DFT results

When Sc3SiC in Pm-3m, #221 is calculated with PBEsol, the density of states N(E) averaged over approximately EF ± 0.4 eV is 0.429 states/eV per atom, the shear modulus (VRH average) is 92.93 GPa, the Hill-averaged Young's modulus is 219.9 GPa, the highest phonon frequency at q = 0 for the cell used in the calculation is 593.3 cm-1, the ν (Hill average) is 0.183 and the longitudinal sound velocity vl (polycrystalline) is 8.326 km s⁻¹. When Ir3Si in I4/mcm, #140 is calculated with WC, the density of states N(E) averaged over approximately EF ± 0.4 eV is 0.599 states/eV per atom. When W2GaC in Cm, #8 is calculated with optB86b-vdW, the density of states N(E) averaged over approximately EF ± 0.4 eV is 0.576 states/eV per atom. We ran AM05 on Pd3PtAg2Ga2 in I4mm and found that its density of states N(E) averaged over approximately EF ± 0.4 eV is 0.286 states/eV per atom. When HfTiB4 in P6/mmm, #191 (2:2 superlattice) is calculated with r²SCAN (remark: doubtful: the average over energy may be far from the value at the Fermi level itself, and can even change the other way), the density of states N(E) averaged over approximately EF ± 0.4 eV is 0.115 states/eV per atom. We ran AM05 on Nb6CuAg3 in Amm2 and found that its density of states N(E) averaged over approximately EF ± 0.4 eV is 0.639 states/eV per atom. When Ta3Se2 in I4/mmm, #139 is calculated with HSE06, the density of states N(E) averaged over approximately EF ± 0.4 eV is 0.405 states/eV per atom. We ran optB88-vdW on Ti7NbC4 in R3m, #160 and found that its density of states N(E) averaged over approximately EF ± 0.4 eV is 0.625 states/eV per atom. We ran HISS on HfTi3Ga4Sb4 in I4mm, #107 and found that its density of states N(E) averaged over approximately EF ± 0.4 eV is 0.517 states/eV per atom. We ran r²SCAN on LaZnCd in P63/mmc and found that its density of states N(E) averaged over approximately EF ± 0.4 eV is 0.816 states/eV per atom and its highest phonon frequency at q = 0 for the cell used in the calculation is 154.5 cm-1. We ran vdW-DF3-opt2 on TaNbW8Mo2 in Cm and found that its density of states N(E) averaged over approximately EF ± 0.4 eV is 0.454 states/eV per atom. We ran r²SCAN on BaInGe in Pnma and found that its density of states N(E) averaged over approximately EF ± 0.4 eV is 0.299 states/eV per atom. We ran optB88-vdW on YbAgRuSi2 in F222, #22 and found that its density of states N(E) averaged over approximately EF ± 0.4 eV is 0.549 states/eV per atom. When Hg3Mn3Se4Te2 in P3m1, #156 is calculated with PBEsol (remark: not the ground state), the density of states N(E) averaged over approximately EF ± 0.4 eV is 0.320 states/eV per atom, the spin polarization around the Fermi energy is -61.06 % and the maximum site-projected spin moment is 4.326 μ_B. We ran LDA on Ta5V in P4/mmm, #123 and found that its density of states N(E) averaged over approximately EF ± 0.4 eV is 1.413 states/eV per atom. When YSn in P2_1/m, #11 is calculated with HSE06, the density of states N(E) averaged over approximately EF ± 0.4 eV is 0.443 states/eV per atom.